## RbGe3TaO9 in P-6c2
DFT (r2SCAN) results
remark: signs depend on the cell's orientation
linear EO (Pockels) coefficient r22: -0.60 pm/V